GGA-PBE gives In4AlP5 (R3m) (-2.4% biaxial strain in the (10-10) plane) a hole mass (harmonic mean over directions) of 0.174 m_e, an energy relative to the unstrained cell of 11.74 meV/atom and a mean in-plane stress, positive in tension of -3.141 GPa.
GGA-PBE gives paraelectric CsH2PO4 (remark: doubtful) a hole mass (harmonic mean over directions) of 5.632 m_e.
PBE+SOC gives a nanosheet of CaHBr a hole mass (harmonic mean over directions) of 2.761 m_e.
PBE+D3 gives demicheleite-(Br) (BiSBr) (Pnma) (ε_[010] = +2.25%, uniaxial) a hole mass (harmonic mean over directions) of 0.750 m_e.
GGA-PBE predicts that Mg6SeTe5 (P-3m1) has a hole mass (harmonic mean over directions) of 0.333 m_e.
r²SCAN predicts that erniggliite (Tl2As2SnS6) ((0001)-plane biaxial strain: -2.4%) has a hole mass (harmonic mean over directions) of 1.333 m_e, an energy relative to the unstrained cell of 10.87 meV/atom and a mean in-plane stress, positive in tension of -2.726 GPa.
GGA-PBE gives BeCd2HgS4 (Pm) a hole mass (harmonic mean over directions) of 0.330 m_e, a shear modulus (Hill average) of 22.03 GPa and a Young's modulus (Hill average) of 58.69 GPa.
GGA-PBEsol predicts that HfZrTi2O8 (Pm) (remark: doubtful) has a hole mass (harmonic mean over directions) of 1.623 m_e.
r²SCAN gives tetragonal Ba3SnTi2O9 (P4/mmm) (15 GPa) (remark: doubtful) a hole mass (harmonic mean over directions) of 1.339 m_e.
r²SCAN predicts that MgHg3Ge2Se8 (C2) (+0.8% biaxial strain in the (001) plane) has a hole mass (harmonic mean over directions) of 0.300 m_e.
AM05 gives monoclinic CdZn5O6 (Cm) ((100)-plane biaxial strain: +2.4%) a hole mass (harmonic mean over directions) of 0.351 m_e, an energy relative to the unstrained cell of 7.099 meV/atom and a mean in-plane stress, positive in tension of 3.776 GPa.
GGA-PBE gives Na2CO3 (P63/mmc) (+4.5% biaxial strain in the (0001) plane, other dimensions held) (remark: doubtful) a hole mass (harmonic mean over directions) of 2.500 m_e.
LDA predicts that trigonal Mg8S4Se3Te (P3m1) has a hole mass (harmonic mean over directions) of 0.434 m_e.
optB88-vdW predicts that La2YAlO6 (P-6m2) (remark: doubtful) has a hole mass (harmonic mean over directions) of 2.322 m_e.
LDA gives HfGeTi2O8 (Pmm2) a hole mass (harmonic mean over directions) of 2.276 m_e.
GGA-PBE predicts that Hf2SnGeO8 (Immm) has a hole mass (harmonic mean over directions) of 1.691 m_e.
PBE+D3(BJ) gives PbCdTe2 (R3m) a hole mass (harmonic mean over directions) of 0.387 m_e.
rev-vdW-DF2 predicts that orthorhombic SnGeS2 (Pmn21) (sheared by +4.5% between the [001] and [010] axes) has a hole mass (harmonic mean over directions) of 0.349 m_e, an energy relative to the unstrained cell of 3.428 meV/atom and a shear stress of 1.069 GPa.
GGA-PBEsol gives orthorhombic Zr3GeO8 (Pmm2) (remark: doubtful) a hole mass (harmonic mean over directions) of 2.158 m_e.
LDA gives Sc4In3YN8 (Pm) a hole mass (harmonic mean over directions) of 0.541 m_e.
LDA gives rhombohedral InAl3O6 (R3) (lattice fixed to that of InGa3O6) (remark: doubtful) a hole mass (harmonic mean over directions) of 3.572 m_e.
GGA-PBE gives rhombohedral CePbGa2O6 (R32) a hole mass (harmonic mean over directions) of 1.861 m_e.
GGA-PBE predicts that a nanosheet of Pt2ZrTiS8 has a hole mass (harmonic mean over directions) of 0.605 m_e.
r2SCAN+D3(BJ) gives InGaSeTe (R3m) a hole mass (harmonic mean over directions) of 0.216 m_e.